Simulation summary

Formula; Symmetry; Functional; B0 [GPa]
NaGe2N3; Cmc21; r²SCAN; 152